La2ScSi2 in P4/mbm, #127 / r2SCAN / ε2^inter(0.5 eV) 27 / ε2^inter(0.75 eV) 19 / ε2^inter(1 eV) 22 / ε2^inter(1.25 eV) 34 / ε2^inter(1.5 eV) 20 / ε2^inter(2 eV) 21
Ge3AsTe4 in Imm2, #44 / r²SCAN+rVV10 / ε2^inter(0.5 eV) 57 / ε2^inter(0.75 eV) 79 / ε2^inter(1 eV) 123 / ε2^inter(1.25 eV) 84 / ε2^inter(1.5 eV) 65 / ε2^inter(2 eV) 35
CrFe2 in I4/mmm, #139 / r2SCAN / ε2^inter(3 eV) 27 / ε2^inter(5 eV) 7.5
La6SnBi in P4/mmm, #123 / r2SCAN / ε2^inter(0.5 eV) 62 / ε2^inter(0.75 eV) 56 / ε2^inter(1 eV) 50 / ε2^inter(1.25 eV) 28 / ε2^inter(1.5 eV) 17 / ε2^inter(2 eV) 16
Ba2RhCuN in P4/mmm, #123 / r²SCAN+rVV10 / ε2^inter(3 eV) 7.4 / ε2^inter(5 eV) 3.7
Sr2Pd4AuBi3 in P-4m2, #115 / r²SCAN+rVV10 / ε2^inter(3 eV) 7.6 / ε2^inter(5 eV) 7.1
YbPd2As2 in I4/mmm, #139 / r2SCAN / ε2^inter(3 eV) 10 / ε2^inter(5 eV) 6.5
Ca3ScAg4 in P4/mmm / r2SCAN / ε2^inter(3 eV) 4.2 / ε2^inter(5 eV) 3.8
CaScIr in P4/nmm, #129 / r2SCAN / ε2^inter(0.5 eV) 39 / ε2^inter(0.75 eV) 35 / ε2^inter(1 eV) 32 / ε2^inter(1.25 eV) 40 / ε2^inter(1.5 eV) 32 / ε2^inter(2 eV) 9.2
IrPt2Al3 in P4/mmm / r2SCAN / ε2^inter(3 eV) 9.9 / ε2^inter(5 eV) 6.5
Hf6InN in R-3 / r2SCAN / ε2^inter(0.5 eV) 48 / ε2^inter(0.75 eV) 45 / ε2^inter(1 eV) 32 / ε2^inter(1.25 eV) 26 / ε2^inter(1.5 eV) 26 / ε2^inter(2 eV) 20
CaGaN in P4/nmm / r2SCAN / ε2^inter(3 eV) 4.3 / ε2^inter(5 eV) 7.6